r2SCAN meta-GGA run on Li4PaPu3S8 (R-3m) finished: Fermi-level density of states g(EF) in the presence of SOC = 0.62 per eV per atom
r2SCAN meta-GGA run on La7Pt16 (I-42m) finished: Fermi-level density of states g(EF) in the presence of SOC = 0.60 per eV per atom, E_coh (SOC) = 5.87 eV per atom
r2SCAN meta-GGA run on Nb12RhAu3 (Pmmm) finished: Fermi-level density of states g(EF) in the presence of SOC = 1.30 per eV per atom
r2SCAN meta-GGA run on Nb2VIr (P4_2/mmc) finished: Fermi-level density of states g(EF) in the presence of SOC = 0.68 per eV per atom, E_coh (SOC) = 6.38 eV per atom
r2SCAN meta-GGA run on Sc6IrSb2 (P-62m) finished: Fermi-level density of states g(EF) in the presence of SOC = 0.62 per eV per atom
r2SCAN meta-GGA run on Ta5Mn4Co (P4/mmm) finished: Fermi-level density of states g(EF) in the presence of SOC = 0.25 per eV per atom, E_coh (SOC) = 5.66 eV per atom
r2SCAN meta-GGA run on Ca2AuAs2 (C2/m) finished: Fermi-level density of states g(EF) in the presence of SOC = 0.05 per eV per atom
r2SCAN meta-GGA run on MgZrAu4 (Cmmm) finished: Fermi-level density of states g(EF) in the presence of SOC = 0.33 per eV per atom
r²SCAN+rVV10 run on CrSnV3Te8 (R3m) finished: Fermi-level density of states g(EF) in the presence of SOC = 0.25 per eV per atom
r2SCAN meta-GGA run on HfTi2Al (Cmcm) finished: Fermi-level density of states g(EF) in the presence of SOC = 0.34 per eV per atom, E_coh (SOC) = 5.00 eV per atom
r2SCAN meta-GGA run on HfNi4Ru (F-43m) finished: Fermi-level density of states g(EF) in the presence of SOC = 1.26 per eV per atom, E_coh (SOC) = 5.34 eV per atom
r2SCAN meta-GGA run on La2Pd5Pt (Pbam) finished: Fermi-level density of states g(EF) in the presence of SOC = 0.25 per eV per atom
r2SCAN meta-GGA run on ZrNiPtIn (F-43m) finished: Fermi-level density of states g(EF) in the presence of SOC = 0.67 per eV per atom
r2SCAN meta-GGA run on Ni24Pt5 (I-43m) finished: Fermi-level density of states g(EF) in the presence of SOC = 1.24 per eV per atom, E_coh (SOC) = 4.65 eV per atom
r2SCAN meta-GGA run on Ba3Au3Al (C2/m) finished: Fermi-level density of states g(EF) in the presence of SOC = 0.63 per eV per atom
r2SCAN meta-GGA run on Ta2IrAu (P4/mmm) finished: Fermi-level density of states g(EF) in the presence of SOC = 0.72 per eV per atom